DFT-PBE run on Ta2MnCo4Ir (space group P4/mmm) finished: mean atomic volume = 12.8 Å³/atom
DFT-r2SCAN run on Ba3Ag2AuBi3 (space group Cmcm), no spin finished: mean atomic volume = 33.4 Å³/atom
DFT-r2SCAN run on NaTl2ScF6 (space group P4/mmm) finished: mean atomic volume = 15.7 Å³/atom
r2SCAN+rVV10 run on KAgHgTeSe (space group Cmc2_1) finished: mean atomic volume = 30.0 Å³/atom